{"formula": "LiSiZr", "sg": "P-6m2, no. 187", "xc": "DFT-HSE06", "energy of formation [eV/atom]": -0.5}
{"formula": "Ba2MgS3", "sg": "Immm, no. 71", "xc": "SOGGA11", "mean electron mass [m_e]": 0.45}
{"formula": "Cu2LiSi", "sg": "Fm-3m, no. 225", "xc": "DFT-PBEsol", "phonon-limited resistivity at 300 K [μΩ cm]": 5}
{"formula": "Si4Ta3Te4Zr", "sg": "I4mm, no. 107", "case": "(001) biaxial strain, ε = +2.4%", "xc": "DFT (LDA)", "density of states within about 0.4 eV of the Fermi level [states/eV per atom]": 0.407}